Computed values

With DFT-r2SCAN, we obtain for a substitutional N impurity at the O site (N(O)) in ordered Hf0.5Zr0.5O2 in Pc (O site, CN = 2 Hf + 2 Zr, ⟨d⟩ = 2.19 Å, M = 1 μB (q = +4) and 0 μB (q = +3)) (remark: it has rearranged away from the named sites; one charge is never the lowest (negative U); such energies were too low in their lab check) a vertical emission energy if radiative (electron capture at charge +4) of 2.78 eV.
Calculations on the band of the N-H stretch of weakly hydrogen-bonded NH bonded to two Si (one mode per cell) at the reacting site after the step N-H* + Hf(OMe)4 → N-Hf(OMe)3* + MeOH on β-Si3N4(0001) with 6.0 NH2/nm² and 6.0 NH/nm² (1.5 nm² supercell) with DFT-PBEsol (remark: the product may have lower forms) yield a mean length of the stretching bonds of 1.028 Å.
Calculations on the Si–Y complex (Si(Hf)–Y(Hf)) in polar orthorhombic HfO2 in Pca21 (charge 0, spin 1/2, about C1 symmetry, nucleus: Hf with 7 O at 2.03 to 2.37 Å, 2.05 Å from the atom with the most spin) with DFT-HSE06 (remark: a lower, rearranged state exists; the electron may be partly the host's own) yield a net spin on the atom (in its Voronoi cell) of -0.007 electrons and a net d spin on the atom (in its PAW sphere) of -0.008 electrons.
With DFT-HSE06, we obtain for a regular O atom (as a self-trapping site) near the interface of amorphous HfO2 on amorphous In3GaZn2O8 (site in the amorphous In3GaZn2O8 film, 1.3 Å off interface 1, bonds to 1 hafnium and 2 indium) (remark: one site in one model; one charge is only metastable; the glass itself may hold the carrier; this method missed its lab check) a vertical level above valence band of amorphous In3GaZn2O8 (charge +1 to 0) of 1.38 eV, a relaxation energy after the vertical transition (charge +1 to 0) of 1.45 eV and a mass-weighted displacement ΔQ between the charge states (+1/0) of 4.4 amu^½ Å.
With r2SCAN+rVV10 + harmonic transition-state theory on rescaled r2SCAN geometries and vibrations, we obtain for interstitial P diffusion in TaC in Fm-3m (P_C at rest (C ejected), p(P2) = 1 bar, infinite dilution, compound formation suppressed) (remark: not checked against measurements; the small cell strains the interstitial, raising its energy; the small cell strains the saddle, raising its energy; reaching this path from the most stable site may cost more) a log10 of the permeability in atoms/(m s) (100 °C) of -102.4, a log10 of the permeability in atoms/(m s) (400 °C) of -49.0 and a log10 of the permeability in atoms/(m s) (800 °C) of -24.2.
Calculations on yttrium-doped HfO2 in the polar Pca2_1 phase, Y on 6.25% of cation sites with compensating V_O on 1.56% of O sites (film constrained in plane to the (001) net of the polar phase, biaxially strained by -2%, own lowest-energy orientation, alloy modeled by one Hf30Y2O63 SQS) with DFT-PBEsol (remark: not checked against measurements) yield a shortest edge of the pseudocubic cell of 4.932 Å, a middle edge of the pseudocubic cell of 5.136 Å and a longest edge of the pseudocubic cell of 5.263 Å.
With r2SCAN+rVV10, we obtain for the reaction La-O + HBr → La-Br + H-O of one molecule with one La-O bond in glassy La2Si2O7 (for one 2.46 Å bond chosen as representative, with 6 O around the La under attack and 1 Si plus 2 La around the leaving O, at 120° and 132° to the bond) (remark: a learned potential made the glass; the molecule falls apart with no barrier) a computed gap of the cell at Γ (in the product) of 3.97 eV.
Calculations on Ni replacing Si at the (114)[1-10] STGB in C11b WSi2 (solute on the Si site 1.7 Å away from the interface plane, boundary area of 0.82 nm² per solute atom) with DFT-r2SCAN (remark: not checked against measurements) yield a segregation energy from a substitutional site in bulk WSi2 (negative if bound) of -1.16 eV.
Calculations on a substitutional Cu impurity at the Ti site (Cu(Ti)) in rutile (TiO2) (spin magnetic moments of 4 and 3 μB in charge states +1 and 0, respectively) with HISS (remark: the same atoms are lower as another defect; depends on the cell's size; such values missed their lab check) yield a vertical emission energy if radiative (electron capture at charge +1) of 1.98 eV.
With DFT-r2SCAN, we obtain for an O atom (bonded to 1 In and 3 Zn; 2.77 Å from the defect) at interstitial H (charge +1; as a hydroxyl; nearest metals Zn at 2.3 Å, Zn at 2.4 Å, Zn at 2.5 Å, Zn at 2.6 Å and Zn at 3.1 Å) in amorphous In-Zn-O with In:Zn = 1:5 (remark: such values missed their lab check; a learned potential made the glass) a quadrupole coupling C_Q of ¹⁷O of 2.02 MHz and a field-gradient asymmetry η of 0.48.
With DFT-r2SCAN, we obtain for an O atom (bonded to 2 In and 1 Ga; 3.91 Å from the defect) at an O vacancy holding one H (charge -1; as H on metal; the missing O was bonded to 2 In and 1 Ga; nearest metals Ga at 1.8 Å, In at 2.0 Å, In at 2.4 Å, In at 3.4 Å and In at 3.5 Å) in amorphous In-Ga-O with In:Ga = 2:1 (remark: such values missed their lab check; a learned potential made the glass; it may ionize in a larger cell; metals trap two of the electrons, and in HSE06 such forms are almost never as stable as charge +1; includes a lasting rearrangement of the glass) a quadrupole coupling C_Q of ¹⁷O of 4.42 MHz and a field-gradient asymmetry η of 0.33.
Calculations on atomic oxygen incorporated interstitially just below the (100)-oriented Ir surface (most stable subsurface site within 2.15 Å of the surface, 1.7 O per nm²) with r2SCAN+rVV10 on rescaled rev-vdW-DF2 geometries (remark: the same calculation in rev-vdW-DF2 missed its lab check on pure metals; the real surface reconstructs, unlike this one) yield an absorption energy (O taken from gaseous H2O minus H2, negative if exothermic) of 3.69 eV and an energy relative to O on the surface of 3.27 eV.
Calculations on (La, Sc) co-substituted perovskite CaTiO3 (4 La on Ca sites and 4 Sc on Ti sites per 8 formula units) (single quasirandom supercell with P1 symmetry at zero stress, pseudocubic axes a, b, c from shortest to longest) with r2SCAN+rVV10 (remark: not checked against measurements; the perovskite cell's tilts and polarity may come from its cation order) yield a mean bond angle at the anions that join octahedra of 152.3 degrees and a largest deviation of a cell angle from 90° of 0.9 degrees.
With DFT-HSE06, we obtain for N on O's site next to Sn on In's site in bixbyite In2O3 in Ia-3 (charge +1, spin 1/2, on the In site with 6 O at a mean 2.18 Å, about C1 symmetry, nucleus: In with 5 O at 2.13 to 2.33 Å and 1 N at 2.22 Å, 2.22 Å from the atom with the most spin) (remark: the isotropic part lacks core polarization) a principal ¹¹⁵In hyperfine value (smallest in size) of -139 MHz, a principal ¹¹⁵In hyperfine value (middle in size) of -140 MHz and a principal ¹¹⁵In hyperfine value (largest in size) of -149 MHz.
With DFT-r2SCAN, we obtain for Ga on Zn's site next to W on In's site in InGaZnO4 in P2/m (with its cations ordered, on the In site with 6 O neighbours at a mean 2.19 Å, net spin 1 μB at charge +3 and 2 μB at charge +2) (remark: the pair isn't bound at some charges) a mass-weighted displacement ΔQ between the charge states (+3/+2) of 1.85 amu^½ Å and a largest displacement of an atom between the charge states (+3/+2) of 0.13 Å.
With r2SCAN+rVV10, we obtain for the reaction AlCl3(g) → AlCl2* + Cl* (dissociative adsorption; AlCl2 goes to the Al adatom and Cl to the Al rest atom) at an adatom and the nearest rest atom (bare Al and bare Al) on Al-adatom-stabilized clean AlN(0001)-(2×2) surface (surface cell area 1.00 nm²) (remark: this method missed its lab check on barriers; a barrierless path may exist; a lower path may exist; one fragment hasn't reached its own site; the saddle may be that of another motion) an activation barrier (from the adsorbed state) of 0.75 eV and a transition-state energy (relative to the separated reactants) of -2.50 eV.